{"compound": "In4PAsSb2", "space_group": "I-4", "method": "WC", "formation energy from the elements [eV per atom]": -0.13}
{"compound": "Ba₂O₆PbZr", "space_group": "No. 87", "system": "-0.8% (001) biaxial strain", "method": "r²SCAN", "volume [Å³ per atom]": 15.1}
{"compound": "Mn3TlTe3", "space_group": "P63/m", "method": "DFT-LDA", "volume [Å³ per atom]": 21.6}
{"compound": "Cu6InSn", "space_group": "Pmm2", "method": "PET-OMat-S (machine-learned potential)", "volume [Å³ per atom]": 15.4}